Simulation summary

Crystal  Space group  System  Functional  Remark  Result
Co(0001) (clean)  -  band of the antisymmetric Mo-F stretch of F bonded to Co and Mo (one mode per cell) at the reacting site after the step MoF6 → MoF5* + F*, cell area 0.8 nm²  r2SCAN+rVV10  such values missed their lab check in r2SCAN+rVV10; the product may have lower forms  wave number (harmonic) 520 cm-1
surface step Ru(C2H5)F4* + H* → RuF4* + C2H6* on the Al/Ru-terminated (110) face of RuAl  -  -  RPBE//rev-vdW-DF2  this method puts whole depositions too far uphill  reaction energy relative to isolated adsorbed species, without coadsorbate interactions -0.26 eV
amorphous indium zinc oxide with an atomic In:Zn ratio of 1:3  -  Zn atom (bonded to 4 O; 3.49 Å from the defect) at an O vacancy holding two H (charge 0; as two H on metals; the missing O was bonded to 3 In and 1 Zn; nearest metals In at 1.7 Å, Zn at 2.3 Å, In at 2.4 Å, In at 2.7 Å and In at 3.6 Å)  r²SCAN  not checked against measurements; a learned potential made the glass; with the core hole its sign may differ  Zn 1s binding energy shift in the initial-state approximation, relative to the Zn mean in the pristine film 0.02 eV; Zn 1s binding energy shift in the initial-state approximation, relative to the same atom without the defect 0.15 eV
gas-phase dissociation Mg(EtCp)(NH2)⁺ → Mg(EtCp)⁺ + NH2  -  -  ωB97M-V//ωB97X-D3(BJ)  not checked against measurements  dissociation energy (T = 0 K) 1.94 eV
OH-covered a-HfO2 (6.7 per nm²)  -  recoil ejection of H from the surface, outermost H atom with 1 H-O bond to the surface, recoil along the outward surface normal, 1.19 nm² cell, 0 K  r2SCAN molecular dynamics  not checked against measurements; a learned potential made the glass  estimated kinetic energy remaining in the outward motion of H once free of the surface, given a recoil of 6.176 eV 0.06 eV; estimated kinetic energy remaining in the outward motion of H once free of the surface, given a recoil of 7.467 eV 1.72 eV
Cu(110) (clean)  -  band of the antisymmetric C-H stretch of CH3 bonded to N (4 modes per cell) at the reacting site after the step SiMe3(NMe2) → SiMe3* + NMe2*, cell area 1.1 nm²  r2SCAN+rVV10  such values missed their lab check in r2SCAN+rVV10; the product may have lower forms  minimum harmonic wavenumber among the band's modes 2990 cm-1; highest harmonic normal-mode frequency within the band 3007 cm-1
monoclinic zirconium(IV) oxide  -  Mg substitutional on Zr adjacent to a C substitutional on O (Mg_Zr–C_O), charge +1, spin 1/2, on the O site with 3 Zr at a mean 2.09 Å, about C1 symmetry, nucleus: Zr with 7 O at 2.10 to 2.20 Å, 3.36 Å from the atom with the most spin  DD-PBE0 on HSE06 geometries  this charge is never the stable one; the isotropic part is numerically unsure by about 3 MHz; the isotropic part lacks core polarization  a_iso(⁹¹Zr) -9.22 MHz
hydroxylated (0001) slab of wurtzite ZnO (bridging OH: 5.6 nm⁻²)  -  surface Zn atom (bonded to 3 O, and to O of the adsorbate; 1.4 Å below the adsorbate-free surface's top heavy atom) beside the adsorbed product of the step O-InEt2* + H2O → O-InEt(OH)* + C2H6 (earlier: InEt3 binds at O-H and loses Et as C2H6), adsorption density 0.92 nm⁻²  HSE06 ΔSCF on r2SCAN+rVV10 geometries  its lab check passed, but had no case like this; the slab has an unscreened polarization field; the slab's own field lowers the top's lines by roughly 0.2 eV against the substrate's; the product may have lower forms  ΔBE(Zn 2p3/2) vs. the substrate peak -0.03 eV
N-on-O substitutional defect near the amorphous SiO2/amorphous InGaZnO4 heterointerface  -  6.3 Å into the a-InGaZnO4 from interface 2  HSE  one site in one model; the glass itself may hold the carrier; includes a wider rearrangement of the stack; this method missed its lab check  (+2/-1) charge transition level above the a-InGaZnO4 VBM 2.29 eV
polar o-ZrO2 with 6.25% of the cations replaced by Sr and 3.12% of the O sites left vacant as compensation  -  (111) film, -2% biaxial strain, Zr30Sr2O62 SQS cell, homogeneous polarization switching via Pbcm with O crossing the cation planes  r²SCAN  the same calculation in r2SCAN+rVV10 missed its lab check; real films switch at far lower fields  forward-switching intrinsic Ec, from the steepest gradient of the energy–polarization path 13.9 MV/cm; intrinsic coercive field from max. dE/dP along the path, backward switching 16.1 MV/cm
the reaction AlI3* → AlI2* + I* on Al-terminated Al3Ti(110) precovered with 15.0 F per nm²  -  1.4 nm² cell  rev-vdW-DF2  this method missed its lab check on clean surfaces' barriers; the surface itself rearranges; it may split as it lands; the layer has a lower arrangement that the search missed; the layer rearranges into a higher form than its reference, and a lower one may exist; may include a further rebuilding of the surface; only an estimate, as no saddle converged  energy barrier for the surface reaction from the adsorbed initial state 1.30 eV
TiSi (titanium monosilicide)  #62  He_i migration, He surrounded by 1 Ti and 1 Si at the rate-determining saddle point for three-dimensional diffusion  r²SCAN  -  q_Bader(He) -0.17 e; V_Bader(He) 4.0 Å3
Co on the Si site at the (011) twin boundary in MnP-type NiSi  -  Γ = 1/0.66 atoms/nm²  r²SCAN  not checked against measurements  effect of solute on work of separation, per solute atom, Rice-Wang (positive = cohesion-enhancing, negative = embrittling), ground-state solute site on either fracture surface -0.13 eV; change in the Griffith work of interfacial separation due to the solute (most stable site on either fracture surface) -0.03 J/m²; E_seg^FS (substitutional in bulk NiSi → lowest-energy site on either fracture surface, negative = bound) 0.00 eV
product-side complex on the gas-phase ligand-exchange pathway from RhCl3 + SiH(CH3)3 to RhHCl2 + SiCl(CH3)3  -  calculated as a singlet  PW6B95-D3(BJ)//ωB97X-D3(BJ)  not checked against measurements; a ground state's spin is unsure  enthalpy change from the free reactants at 298 K -197.2 kJ mol⁻¹
β-Si3N4  P63/m  vacancy of Si next to interstitial H, net spin 0 μB at charge -1 and 1 μB at charge -2, in a metastable form at charge -1  DD-r2SCAN  a lower electronic state was found; one charge is never the lowest (negative U); such barriers missed their lab check, and real ones can be far lower  classical barrier to hole trapping by the defect in charge state -2, from configuration-coordinate curves 0.10 eV; nonradiative hole capture barrier in the Marcus approximation, charge state -2 before capture 0.05 eV
3C-carborundum  -  F substitutional on C (F_C), total spin moment of 0 μB in the +3 charge state and 1 μB in the +2 charge state  HSE  such energies were too low in their lab check  photon energy of vertical emission on electron capture at charge +3, if radiative 0.96 eV; vertical optical ionization energy, electron to the conduction band, initial charge state +2 1.31 eV; vertical optical emission energy, defect to valence band, charge +2 before capture 0.92 eV; vertical optical ionization energy, hole to the valence band, initial charge state +3 1.27 eV
alpha-germanium(II) selenide  -  N in an interstitial position (N_i)  HSE  a charge may not be stable; a lower state may be missing; this method missed its lab check  Ec − ε(-/3-) 0.12 eV
GaF3(01-12) at its fivefold site  -  ligand transfer F* + TiCl4 → Cl* + TiFCl3, which hands Cl to a top Ga atom (originally bonded to 5 F), 2.01 nm² surface cell  ωB97M-V//r2SCAN+rVV10  not checked against measurements; the ligand ends on another atom  reaction energy from the most strongly bound state found to the separated products 1.61 eV
amorphous mixed oxide of indium, gallium and zinc in the atomic proportions 1:4:1  -  O atom (bonded to 1 In, 1 Ga and 1 Zn; 2.71 Å from the defect) at an O vacancy holding one H (charge -1; as H on metal; the missing O was bonded to 2 Ga and 1 Zn; nearest metals Ga at 1.5 Å, Ga at 1.5 Å, Zn at 2.1 Å, Zn at 3.5 Å and Zn at 3.6 Å)  LAK on r2SCAN geometries  such values missed their lab check; a learned potential made the glass; metals trap two of the electrons, and in HSE06 such forms are almost never as stable as charge +1  C_Q(¹⁷O) -4.85 MHz
bilayer of GaSe-type Ga2SeTe (Se-Ga-Ga-Te from the bottom) on ZrSe2 with its upper layer shifted 1/6 of the cell's long diagonal from AbC CbbC stacking  -  stacking letters from the bottom up, uppercase anions and lowercase cations, common strained lattice, AbC AccA at a shift of 1/3  r2SCAN+rVV10  not checked against measurements  energy relative to AbC AccA stacking 49.02 meV per unit cell; interlayer gap Δz between the interfacial atomic planes 3.541 Å; potential step (top vacuum minus bottom vacuum) 448.4 mV
reaction Ir(C2H4)2(Cp)* → Ir(cyclo[CCHCHCHCH])(C2H4)2* + H* on Ir(211)  -  -  RPBE//rev-vdW-DF2  this method puts whole depositions too far uphill; an adsorbate's ring lies on the surface, and has nearly left its metal  reaction energy relative to isolated adsorbed species, without coadsorbate interactions -0.68 eV
ordered Hf0.5Zr0.5O2  #7  N substitutional on O adjacent to a C substitutional on O (N_O–C_O), polar orthorhombic phase, Hf and Zr in alternate (001) planes, charge +3, at a 4-fold site of O and a 3-fold site of O, C1 symmetry, local vibrational mode: the 3rd highest of 3  r²SCAN  its lab check passed, but had no case like this; the structure may be metastable in r2SCAN; may lie within the host's longitudinal optical band  Δω_harm (¹⁴N → ¹⁵N at the defect N) -10.2 cm-1; harmonic isotopic shift Δν relative to ¹²C on ¹³C labeling of the defect's C atom -2.4 cm-1; change in harmonic vibrational frequency on ¹⁸O labelling of one ¹⁶O lying 1.37 Å from the C of the defect -19.8 cm-1
the reaction CH3CH(CH3)OH* → CH3CH(CH3)O* + H* on Ru(0001) precovered with 1.3 hfac per nm²  -  1.59 nm² cell, hfac: hexafluoroacetylacetonate  harmonic transition-state theory on rev-vdW-DF2  this method missed its lab check on clean surfaces' barriers; the barrier may be too high, as the path starts above the reactants' lowest state; any barrier to entering the layer is left out; may be too fast, as any rise to the separated fragments isn't counted  log10 of the reactive uptake coefficient at 300 °C, excluding site blocking by the layer -0.1
2H-moly disulfide  -  Ti substitutional on Mo adjacent to an O substitutional on S (Ti_Mo–O_S), 2H polytype, at the measured lattice, charge -1, Cs symmetry, local vibrational mode: the 2nd highest of 3  r²SCAN  may lie within the host's longitudinal optical band  mode kinetic energy fraction on the defect O 0.86; higher of the kinetic energy distribution (KED) fractions for the 2 molybdenum atoms 2.05 Å from the defect's oxygen 0.04; squared amplitude of the normalised mass-weighted eigenvector on a Mo atom 2.05 Å from the defect O, smaller of 2 such values 0.04; mode KE fraction on one Ti (2.00 Å from defect O) 0.02; inclination to the c axis of the motion of the oxygen atom in the defect 90 °